First-principles data

crystal & symmetry & case & theory & remark & result \\
\hline
Sb4O4(SO4)(OH)2 & Pca21 & H vacancy, site 4a at 0.14 -0.02 0.11 & r2SCAN with HSE06 band edges & further charges may be stable & transition level above valence band (+1/-1) 1.25 eV; transition level below conduction band (+1/-1) 3.40 eV \\
NiAs-type barium oxide & P6_3/mmc & substitutional Ni on the Ba site & r2SCAN with HSE06 band edges & - & transition level above valence band (-1/-2) 3.40 eV; transition level below conduction band (-1/-2) 0.41 eV \\
ScCuSrS3 & Cmcm & Cu on the Sc site & r2SCAN with HSE06 band edges & further charges may be stable & transition level above valence band (0/-1) 0.00 eV; transition level below conduction band (0/-1) 1.89 eV; transition level above valence band (-1/-2) 0.78 eV; transition level below conduction band (-1/-2) 1.11 eV \\
InCdPS & R3m & S-site vacancy & r2SCAN+rVV10 with HSE06 band edges & - & transition level above valence band (+2/0) 0.56 eV; transition level below conduction band (+2/0) 1.02 eV \\
ScKO2 & R-3m & native Sc interstitial & r2SCAN with HSE06 band edges & further charges may be stable & transition level above valence band (+3/+1) 3.89 eV; transition level below conduction band (+3/+1) 1.47 eV \\
Al2Se3 (aluminum selenide) & Cc & Se on the Al site, Wyck. 4a, frac. coords. 0 0.07 0 & DD-RSH-CAM & further charges may be stable & transition level above valence band (0/-1) 0.89 eV; transition level below conduction band (0/-1) 2.60 eV; transition level above valence band (-1/-3) 2.18 eV; transition level below conduction band (-1/-3) 1.31 eV \\
theta-aluminum oxide & C2/m & H–vacancy complex (H_i–V_Al) & r2SCAN & - & transition level above valence band (0/-1) 0.35 eV; transition level above valence band (-1/-2) 1.20 eV \\
Ca3WO6 (tricalcium tungstate) & P2_1/c & O-site vacancy, Wyckoff 4e, x = 0.17, y = 0.18, z = 0.45 & HSE06 & further charges may be stable & transition level above valence band (+2/+1) 3.89 eV; transition level below conduction band (+2/+1) 0.85 eV; transition level above valence band (+1/0) 4.03 eV; transition level below conduction band (+1/0) 0.71 eV \\